amorphous phase of InGaZnO4 (3 K/ps quench), O atom (bonded to 1 Ga and 3 Zn; 3.40 Å from the defect) at an O vacancy holding one H (charge +1; as H on metal; the missing O was bonded to 2 In and 1 Zn; nearest metals Zn at 2.1 Å, In at 2.1 Å, In at 2.1 Å, Ga at 3.0 Å and Zn at 3.5 Å) by LAK on r2SCAN geometries (remark: such values missed their lab check; a learned potential made the glass; the sign means little, as η is near 1) → quadrupole coupling C_Q of ¹⁷O -3.58 MHz
gaseous CuCl(py), name: chloro(pyridine)copper by ωB97M-V//ωB97X-D3(BJ) → Cu 3d share of the orbital emptied by vertical ionization 51 %, Cl 3p share of the orbital emptied by vertical ionization 45 %, root-mean-square radius of the orbital emptied by vertical ionization 1.6 Å
monoclinic HfO2 (P21/c), F migration by the vacancy mechanism, path: the lowest for long-range travel within one plane, on O's site, paired with a vacancy of O, charge +1 by HSE06 (remark: a rival form or path lies close; not checked against measurements) → lowest principal value of the saddle's elastic dipole less the ground state's orientation average (positive if it expands the crystal) -7.8 eV, middle principal value of the saddle's elastic dipole less the ground state's orientation average (positive if it expands the crystal) -0.5 eV, highest principal value of the saddle's elastic dipole less the ground state's orientation average (positive if it expands the crystal) 5.7 eV
N2 O1 Si2 (Cmc2_1), hydrogen-phosphorus pair (H_i–P_Si), charge 0, C1 symmetry, local vibrational mode: the 2nd highest of 4, a bend or wag of H across its bond to P by RPBE at r2SCAN's lattice → harmonic wavenumber 1370 cm-1
process e⁻ + Mo(C6H6)(CO)2 → Mo(C6H6)(CO)⁻ + CO (DEA, gas phase) by r2SCAN-D4//ωB97X-D3(BJ) (remark: not checked against measurements) → thermochemical threshold energy at 0 K 1.52 eV
bare Si(100) slab with p(2×2) dimer buckling, surface Si atom (bonded to 3 Si, and to C of the adsorbate; 0.3 Å below the adsorbate-free surface's top heavy atom) beside reacted AlMe2(OiPr) (split into C4H10AlO (on Si) and CH3 (on Si)), coverage 0.85 × 10¹⁴ cm⁻² by HSE06 ΔSCF on r2SCAN+rVV10 geometries (remark: its lab check passed, but had no case like this; other products may be lower) → core-level Si 2p3/2 binding energy (from the vacuum level of the adsorbate-free surface, calibrated to one measured line) 104.51 eV, core-level Si 2p3/2 binding-energy shift (relative to the substrate's own line) 0.21 eV
aqueous cleavage of the Si-As bond of SiH2(OH)-AsH2 (a cluster model of arsenic-doped silicon) by OH⁻, 1 M etchant, 3 more waters treated explicitly, associative channel by PBE0-D3(BJ)/SMD//B3LYP-D4 (remark: this method missed its lab check; the change with temperature is unreliable) → log10 of the Eyring rate per bond in s⁻¹ (80 °C, 1 mol/L of etchant) 4.2
wurtzite-type ZnO, (0001) growth plane, -2% biaxial strain by r2SCAN+rVV10 (remark: this method missed its lab check) → optical permittivity perpendicular to c 4.36, optical permittivity along c 4.54